Calculated properties

[LAK] ScPt5Sb (space group P4/mmm), +1.2% uniaxial strain along [100]: calculated electronic band gap = 0.00 eV
[rVV10] CH3N3O2S (space group P-1), pressurized to 1 GPa: calculated electronic band gap = 3.74 eV
[r²SCAN] Co-Ni-Ag-Sn compound CoNi2Ag3Sn6 (space group Pm): calculated electronic band gap = 0.00 eV
[r²SCAN] Cu-Zr compound CuZr (space group Cm), -4.5% strain applied along the [001] axis: calculated electronic band gap = 0.00 eV
[r2SCAN+rVV10] calcium lead hafnium oxide CaPb2Hf3O9 (space group Cmmm), pressurized to 3 GPa: calculated electronic band gap = 3.47 eV
[HSE] Tl2SeCl4Br2 (space group I4/mmm), ε_biax = -1.5% in the (001) plane: calculated electronic band gap = 2.92 eV
[r²SCAN] Ni3Cu2Zn3 (space group Immm), +1.5% biaxial strain in the (001) plane: calculated electronic band gap = 0.00 eV
[DD-r2SCANH] C10H4N2S2 (space group P2_1/c), +3% biaxial strain parallel to (010), zero out-of-plane strain: calculated electronic band gap = 3.95 eV
[HSE06+D3(BJ)] arsenic trisulfide (As2S3) (space group Pnma), cell parameters taken from Sb2S3: calculated electronic band gap = 1.40 eV [lab value: unstrained As2S3 (amorphous): optical gap 2.32 eV (Tauc plot)]
[r²SCAN] PbTiAs2O8 (space group C2/m), +4.5% biaxial strain parallel to (010), zero out-of-plane strain: calculated electronic band gap = 2.82 eV
[GW (G0W0@HSE06)] beta-quartz germanium dioxide (space group P6_222): calculated electronic band gap = 7.17 eV [lab value: GeO2 (rutile, P42/mnm): band gap 4.68 eV]
[HSE] Li3AsO4 (space group P-43n), -3% biaxial strain in the (001) plane: calculated electronic band gap = 6.11 eV